DFT results

1. Ti₂NbCN₂ [P3m1], neutral carbon vacancy, pure-element reservoirs, 24-atom supercell: GGA-PBE (remark: doubtful: it includes the strain energy of another functional's geometry) formation energy 0.94 eV
2. ordered AlP₀.₇₅As₀.₂₅ [I-42m], neutral antisite phosphorus on the arsenic sublattice, 40-atom supercell at -0.5% equibiaxial strain parallel to (001), pure elements as reservoirs: SevenNet-l3i5 (machine-learned potential) formation energy -0.29 eV
3. ordered Ge₀.₇₅Sn₀.₂₅ [P-4m2], neutral native tin interstitial, germanium-rich, 32 atoms/cell: optB88-vdW (remark: doubtful: it includes the strain energy of another functional's geometry) formation energy 3.32 eV
4. CoSi₂ [R-3m], neutral antisite silicon on the cobalt sublattice, -2.25% biaxial (111) strain, 24-atom supercell, Si-rich conditions: GGA-PBEsol formation energy 0.92 eV
5. ordered In₀.₂₅Ga₀.₇₅S [P3m1], neutral indium vacancy, pure-element reservoirs, 32-atom supercell: r²SCAN (remark: doubtful: it includes the strain energy of another functional's geometry) formation energy 3.54 eV
6. Hf₂ZrCN₂ [P3m1], neutral antisite hafnium on the zirconium sublattice, pure-element reservoirs, 24-atom supercell: PET-OMat-S (machine-learned potential) formation energy -0.04 eV
7. Ga2AlInO6 [R3], neutral Al vacancy, 40-atom cell, from the pure elements: GGA-PBEsol formation energy 12.67 eV
8. InAlPAs [P3m1], neutral Al-on-P antisite (next to 3 Al and 1 In), 36-atom cell, from the pure elements: r²SCAN (remark: doubtful) formation energy 3.71 eV
9. In₂NP [P3m1], neutral lithium interstitial, pure-element reservoirs, 36-atom supercell: GGA-PBEsol formation energy -0.82 eV
10. vacancy-ordered double perovskite Rb₂WCl₆ [Fm-3m], neutral rubidium vacancy, pure-element reservoirs, 36-atom supercell: r²SCAN formation energy 3.08 eV
11. LaPt₂Si₂ [I4/mmm], neutral native silicon interstitial, pure-element reservoirs, 25-atom supercell: SevenNet-0 (machine-learned potential) formation energy 2.65 eV
12. V2AlC MAX phase [P63/mmc], neutral Al-on-V antisite, 32-atom cell, from the pure elements: revTPSS (remark: doubtful: it includes the strain energy of another functional's geometry) formation energy 1.50 eV
13. BiSb₃Se₃Te₃ [Cm], neutral selenium vacancy (site 2 of 3), pure-element reservoirs, 30-atom supercell: PBE+D3(BJ) formation energy 1.71 eV
14. TaWB₂ [R-3m], neutral carbon interstitial, pure-element reservoirs, 28-atom supercell: GGA-PBE formation energy 2.18 eV
15. TaWMoS₆ [Cm], neutral sulfur vacancy (site 3 of 6), pure-element reservoirs, 27-atom supercell: rev-vdW-DF2 formation energy 3.32 eV
16. KSbP₂S₇ [C2], neutral phosphorus vacancy, pure-element reservoirs, 33-atom supercell: r2SCAN+rVV10 (remark: doubtful: it includes the strain energy of another functional's geometry) formation energy 2.15 eV